Compound & Space group & System & Theory & Calculated band gap [eV] \\
\hline
RuAgF6 & R-3 & +2.4% uniaxial strain along [0001] & PBEsol+SOC & 0.79 \\